First-principles data

## orthorhombic Bi₄Te₃S₃ in Pmn2₁, no. 31
optB86b-vdW results
remark: doubtful: it includes the strain energy of another functional's geometry
mixing energy relative to Bi₂S₃ and Bi₂Te₃ in the Pnma structure: 55.35 meV/atom